1. Sn2SO3 (No. 166), neutral antisite S on the Sn sublattice (6-fold site), 24-atom supercell, referenced to the pure elements: SCAN (remark: doubtful: it includes the strain energy of another functional's geometry) ΔEf 4.27 eV
2. HfSSe (No. 156), neutral vacancy on the Hf sublattice, 27-atom supercell, referenced to the pure elements: PBE+D3(BJ) ΔEf 7.16 eV
3. Al2Ga3Sb5 (No. 8), neutral antisite Al on the Ga sublattice (site 3 of 3), 30-atom supercell, referenced to the pure elements: LAK (remark: doubtful: it includes the strain energy of another functional's geometry) ΔEf 0.10 eV
4. AlGa2InSb4 (No. 25), neutral vacancy on the Al sublattice, 32-atom supercell, referenced to the pure elements: DFT (LDA) (remark: doubtful: it includes the strain energy of another functional's geometry) ΔEf 2.50 eV
5. CuAu-ordered AlGaAs2 (P-4m2), neutral Al-on-Ga antisite, 32-atom cell, from the pure elements: MACE-MPA-0 (machine-learned potential) ΔEf -0.26 eV
6. AlCl3 (No. 167), neutral interstitial Al, supercell of 32 atoms, under chlorine-rich conditions: DFT-PBEsol (remark: doubtful: it includes the strain energy of another functional's geometry) ΔEf 8.74 eV
7. Ge7Si (P3m1), neutral Ge vacancy (site 3 of 7), 32-atom cell, Si-rich: DFT-PBEsol (remark: doubtful) ΔEf 2.29 eV
8. MoGeSi (No. 107), neutral vacancy on the Mo sublattice, 27-atom supercell, referenced to the pure elements: DFT (LDA) ΔEf 3.18 eV
9. MoNb (No. 65), neutral vacancy on the Nb sublattice, supercell of 32 atoms, under molybdenum-rich conditions: DFT-PBE ΔEf 3.38 eV
10. Si2GeSn (No. 25), neutral antisite Sn on the Si sublattice (next to 2 Si and 2 Sn), in-plane biaxial strain of +2%, (001)-oriented ({001} in the tetragonal setting), supercell size 32 atoms, elemental reference states: PET-OMAD-S (machine-learned potential) ΔEf 0.08 eV
11. Ti2HfN3 (No. 139), neutral vacancy on the N sublattice (next to 4 Hf and 2 Ti), 30-atom supercell, referenced to the pure elements: PET-OMat-S (machine-learned potential) ΔEf 3.46 eV
12. NbAlCSi (No. 160), neutral antisite Si on the Al sublattice, 28-atom supercell, referenced to the pure elements: vdW-DF-cx (remark: doubtful: it includes the strain energy of another functional's geometry) ΔEf 0.41 eV
13. Ge2SiN4 (No. 9), neutral antisite Si on the Ge sublattice (site 2 of 2), 28-atom supercell, referenced to the pure elements: DFT-PBE ΔEf -2.29 eV
14. anatase TiO2, neutral vacancy on the O sublattice, supercell of 30 atoms, under oxygen-rich conditions: DFT-r2SCAN (remark: doubtful: it includes the strain energy of another functional's geometry) ΔEf 5.47 eV
15. AlInO3 (No. 155), neutral F at an interstitial site, 40-atom supercell, referenced to the pure elements: DFT-PBE ΔEf 0.91 eV
16. SiCO4 (No. 20), neutral interstitial O, 24-atom supercell, referenced to the pure elements: DFT-PBE ΔEf 2.15 eV